Crystal & Symmetry & Case & Method & Remark & Result \\
\hline
AuAl2 & Fm-3m & Co migration by the vacancy mechanism, on Al's site, paired with a vacancy of Al, rich limits set by the pure elements or spontaneous vacancies, ignoring other compounds & optB86b-vdW on r2SCAN geometries & the same calculation in r2SCAN missed its lab check; diffusion in real samples may be far faster & Au-rich activation energy for diffusion via equilibrium vacancies 1.77 eV; Al-rich activation energy for diffusion via equilibrium vacancies 2.43 eV \\
amorphous Ga-Zn-O with Ga:Zn = 1:1 & - & O atom (bonded to 2 Ga and 1 Zn; 3.37 Å from the defect) at an O vacancy holding two H (charge 0; as two H on metals; the missing O was bonded to 2 Ga and 1 Zn; nearest metals Ga at 1.8 Å, Zn at 2.0 Å, Zn at 3.0 Å, Zn at 3.1 Å and Ga at 3.2 Å) & r²SCAN & such values missed their lab check; a learned potential made the glass; includes a lasting rearrangement of the glass; the sign means little, as η is near 1 & C_Q(¹⁷O) 3.96 MHz; asymmetry parameter of the nuclear quadrupole interaction 0.94 \\
CH3/Ni2Al3(10-11) adlayer system with Al termination & - & surface cell area 1.21 nm² & rev-vdW-DF2 & the surface itself rearranges; may be far too high, as forms that rebuild the surface were set aside & work function Φ at 11.6 nm⁻² 4.21 eV; layer-averaged Bader charge of the adsorbates at a surface density of 11.6 nm⁻² -0.76 e \\
intermediate in the gas-phase protonolysis reaction W(NH2)2Cl4 + NH3 → W(NH2)3Cl3 + HCl & - & singlet state, with the old H-N and the new W-N as its only reacting bonds & PW6B95-D3(BJ)//ωB97X-D3(BJ) & not checked against measurements & enthalpy relative to the separated reactants at 298 K -18.2 kJ/mol \\
amorphous In-Zn oxide (In:Zn = 1:5) & - & H atom (neighbours Zn at 1.85 Å (which has 4 O), In at 1.87 Å (4 O), In at 2.45 Å (3 O); nearest O at 2.57 and 2.58 Å) at an O vacancy holding one H (charge -1; as H on metal; the missing O was bonded to 2 In and 1 Zn; nearest metals In at 1.7 Å, Zn at 1.8 Å, In at 2.6 Å, Zn at 2.8 Å and In at 3.0 Å) & HSE06 on r2SCAN geometries & such values missed their lab check, which had only other elements; a learned potential made the glass; it may ionize in a larger cell; metals trap two of the electrons, and in HSE06 such forms are almost never as stable as charge +1 & electric quadrupole coupling constant C_Q of the ²H nucleus 0.049 MHz; asymmetry parameter of the nuclear quadrupole interaction 0.32 \\
Ga3AlP4 & P-43m & Nb on Al's site, an ordered alloy, with the pure elements as reservoirs & HSE & a hybrid suits this metal reservoir poorly; not checked against measurements & defect formation energy E^f for a mid-gap Fermi level 2.01 eV; equilibrium charge state for a mid-gap Fermi level 0.00 e; formation energy (charge +2, Fermi level at VBM) 1.23 eV; formation energy (charge +1, Fermi level at VBM) 1.34 eV; formation energy (charge 0, Fermi level at VBM) 2.01 eV; formation energy (charge -1, Fermi level at VBM) 4.25 eV \\
regular Si-O bond near the interface of SiO2 on Si0.75Ge0.25(001) strained to Si & - & 0.6 Å into the Si0.75Ge0.25 from interface 1, total charge 0, reaction: Si-O + HF → Si-F + H-O & HSE & one path at one site in one model; not checked against measurements & energy change from the isolated neutral site and gaseous HF to the initial state 0.22 eV; relative energy of the transition state (zero: separated neutral site and HF gas molecule) 1.24 eV; EFS − E(site⁰) − E(HF, gas) 0.83 eV \\
RhCl(CO)2 adsorbed on Rh(100) & - & - & r2SCAN+rVV10//rev-vdW-DF2 & the same calculation in rev-vdW-DF2 missed its lab check on binding energies; some starts fell apart, so it may be short-lived & ΔG_ads (harmonic approximation, 200 °C, 10 Pa) -3.20 eV; ΔG_ads (harmonic approximation, 300 °C, 10 Pa) -2.92 eV; ΔG_ads (harmonic approximation, 400 °C, 10 Pa) -2.65 eV \\
cubic Y2O3 & - & nitrogen-vacancy pair (N_O–Vac_Y), spin-1 defect with charge 0, at the yttrium site surrounded by 6 oxygen atoms at an average of 2.28 Å, symmetry close to C1 & PBEsol on HSE06 geometries & - & total nitrogen spin population 1.27 electrons; total oxygen spin population 0.65 electrons; total yttrium spin population 0.08 electrons \\
Ge(100)-(2×1), with one Cl on each dimer atom & - & etch step (*Ge)2GeCl2 + Br(g) → (*Ge)GeBrCl2 + *Ge• (Br• breaking the Ge-Ge back bond; once the site has reacted with 1 Cl2), 1.28 nm² cell & r2SCAN+rVV10 & includes the strain of a crowded layer; its electronic state is in doubt & germanium-bromine distance in the transition-state geometry, for the bond that forms 3.11 Å; Ge-Ge interatomic distance at the saddle point, a bond the reaction breaks 2.59 Å; lower bound on the magnitude of the transition-state imaginary frequency 47 1/cm \\
polar Pca2_1 Hf0.5Zr0.5O2(001) slab between the (110) faces of two molybdenum electrodes shorted together & - & 8 cation planes thick, ordered alloy, bcc Mo strained to fit the film, abrupt single-domain model, polarization counted from cubic fluorite, with Ti in place of the metal of the electrode's first plane at its top interface, polarized toward the top interface, planes counted from the interface that the polarization points away from & r2SCAN+rVV10 & not checked against measurements & electronic density of states D(EF) in cation layer 7 0.062 per eV per cation; electronic density of states D(EF) in cation layer 8 0.29 per eV per cation \\
Mo3Si & Pm-3n & free-standing 1.12 nm thick (110) film, 13 atomic layers, both faces Si-terminated, 300 K, current along [001] & r²SCAN & not checked against measurements & ballistic conductance per unit width 8.35 G₀/nm; conductance per unit cross-section in the ballistic limit 0.576 ×10¹⁵ S/m²; per-area ballistic conductance ratio (G/A)/(G/A)_bulk 0.698; conductivity ratio σ/σ_bulk assuming equal, constant relaxation times 0.490 \\
subsurface interstitial B under the Si-terminated MnP-type RhSi(011) surface & - & axes b < a < c, 1.3 B atoms/nm², most stable site up to 2.15 Å deep & BEEF-vdW on rescaled rev-vdW-DF2 geometries & the same calculation in rev-vdW-DF2 missed its lab check on pure metals; metastable, as a structure with a displaced host atom lies lower & absorption energy of B relative to BH3(g) − 3/2 H2(g) (negative = exothermic) 0.08 eV; energy difference ΔE with respect to B at the surface adsorption site -0.11 eV \\
Ru(PhEt)(chd) adsorbed on Ru(10-15) precovered with 5.9 NH per nm² & - & 1.69 nm² cell, PhEt: ethylbenzene, chd: 1,3-cyclohexadiene & rev-vdW-DF2 & this method missed its lab check on clean surfaces; a bond is so stretched that an adsorbate may be little more than its pieces; the layer rearranges into a higher form than its reference, and a lower one may exist; an adsorbate's ring lies on the surface, and has nearly left its metal; it may split as it lands; an adsorbed state may be short-lived; the search may have missed a lower arrangement of the layer & ΔΔE_ads vs. clean surface (positive = weaker binding) 2.62 eV \\
α-cristobalite SiO2(101) with a single-silanol density of 4.9 nm⁻² & - & band of the O-H stretch of weakly hydrogen-bonded OH bonded to Si (the lower in wavenumber of 2 such; one mode per cell) at the reacting site before the step O-HfBr3* + H → O-HfBr2* + HBr (earlier: HfBr4 binds at O-H and loses Br as HBr), cell area 1.6 nm² & GGA-PBEsol & - & mean internuclear distance r of the bonds taking part in the stretch 0.986 Å \\
breaking of the Sn-O bond in a cluster model of SnO2, Sn(OH)3-OSn(OH)3, on reaction with HF2⁻ in the aqueous phase & - & with 3 extra explicit water molecules and 1 M etchant, route where the new group first attaches to the metal & ωB97M-V/SMD//B3LYP-D4 & this method missed its lab check; the metal has fewer neighbors than in many solids, so may react far more easily than its film; the metal may hold too few waters; ωB97M-V's barriers on metals are below measured ones; forms with a further bridge, which can be much lower, were left out & gas-phase electronic energy component of the Gibbs free energy of activation at 25 °C 3.8 kJ/mol; continuum solvation contribution to ΔG‡ at 25 °C 51.5 kJ/mol; ΔZPVE term in ΔG‡ (25 °C) 0.1 kJ/mol; thermal enthalpy correction to ΔG‡ (excluding ZPE) at 25 °C 0.4 kJ/mol; −TΔS‡ at 25 °C -1.9 kJ/mol \\